Computed values

Ta(NH)F₅* dissociation into TaF₅* + NH* on the nitrogen-terminated (101̄1) surface of ε-TaN
functional: rev-vdW-DF2
remark: this method puts whole depositions too far uphill
reaction energy (each species adsorbed separately): -0.58 eV

CaZnGe in P63/mmc, r2SCAN structure
functional: HSE
remark: its Fermi surface is small, so slight doping could change this greatly
product ρλ of resistivity and mean free path (constant mean free path, along a): 316 ×10⁻¹⁶ Ω m²
product ρλ of resistivity and mean free path (constant mean free path, along c): 301 ×10⁻¹⁶ Ω m²
product ρλ of resistivity and mean free path (constant mean free path, from the conductivity's mean over directions): 311 ×10⁻¹⁶ Ω m²

SiHN(CH₃)₂* → N(CH₃)₂* + SiH* on Co/Si-terminated CoSi(100)
functional: rev-vdW-DF2
N-Si distance in the transition state (breaking bond): 3.19 Å
magnitude of the transition state's imaginary frequency (rigid slab): 96 cm-1
net Bader charge on the adsorbate in the transition state: -0.40 e
zero-point correction to the forward barrier: -0.05 eV

surface reaction COOH_ads → CO_ads + OH_ads on NbSi₂(101̄2), Si termination
functional: optB88-vdW//rev-vdW-DF2
remark: the same calculation in rev-vdW-DF2 missed its lab check; the surface itself rearranges
activation barrier from the adsorbed reactant: 0.76 eV

Si-doped, O-deficient polar orthorhombic Pca2_1 HfO₂ with Si on 3.12% of cation sites and uncompensated vacancies on 1.56% of O sites, stress-free, one quasi-random Hf31SiO63 cell, single domain, axis 1 the long one and 3 along the polarization as counted from fluorite
functional: HSE
remark: not checked against measurements
piezoelectric constant e33: -1.39 C/m²
piezoelectric constant e31: -1.75 C/m²
piezoelectric constant e32: -1.12 C/m²
piezoelectric constant e15: -0.35 C/m²
piezoelectric constant e24: 0.85 C/m²

the gas-phase dissociation SiFI2 → SiFI + I
functional: PBE0-D3(BJ)//ωB97X-D3(BJ)
remark: not checked against measurements
bond dissociation energy at 0 K: 1.63 eV

(100)-oriented freestanding β-Ga₂O₃ (C2/m) film 6 cation layers thick, indexed on a 12.2 × 3.0 × 5.8 Å cell, 2×1 cell, with 2 HCl taken up on each face per 35 Å² cell
functional: one-shot HSE06 on r2SCAN+rVV10 orbitals and geometries
remark: not checked against measurements
surface energy (mean of both faces, relative to the crystal and free HCl at 0 K): -0.08 J/m²
energy relative to the bulk β (C2/m) phase and free HCl at 0 K: -14.8 meV per cation
energy change from the bare film (per HCl taken up, negative if favorable): -0.682 eV

amorphous GeS₂ network, reaction Ge-S + H2O → Ge-OH + H-S of one molecule with one Ge-S bond, lowest found in a search over such bonds
functional: PBE0-D3(BJ) on r2SCAN+rVV10 geometries
remark: the same calculation in r2SCAN+rVV10 missed its lab check on reaction energies; a learned potential made the glass; the attacked bond doesn't fully break
reaction energy (from the free gas and the empty glass, negative if favourable): -0.77 eV

H₂O adsorbed on the Si-terminated NiSi₂(111) surface
functional: r2SCAN+rVV10//rev-vdW-DF2
remark: the same calculation in rev-vdW-DF2 missed its lab check on binding energies
harmonic free energy of adsorption at 10 Pa (200 °C): 0.70 eV
harmonic free energy of adsorption at 10 Pa (300 °C): 0.91 eV
harmonic free energy of adsorption at 10 Pa (400 °C): 1.11 eV

gaseous ReF3, name: rhenium trifluoride
functional: ωB97X-D3(BJ)
Re-F distance (center to ligand): 1.823 Å
F-Re-F angle: 120 degrees

AlN(10-10), with one NH2 on each top Al and one H on each top N, reaction N-H* + MoO2Cl2 → N-MoO2Cl* + HCl (first ligand exchange), 0.93 nm² cell
functional: HSE06-D3(BJ)//r2SCAN+rVV10
remark: r2SCAN+rVV10 missed its lab check on barriers; a lower path may exist
activation barrier (from the adsorbed state): 0.66 eV
transition-state energy (relative to the separated reactants): -1.16 eV
reverse barrier (from the adsorbed products): 0.62 eV
overall barrier (largest rise from any state to a later one, desorption included): 1.40 eV

ion-pair production in the gas phase (e + SbOCl → SbO⁺ + Cl⁻ + e)
functional: ωB97M-V//ωB97X-D3(BJ)
remark: not checked against measurements
thermochemical threshold energy at 0 K: 7.94 eV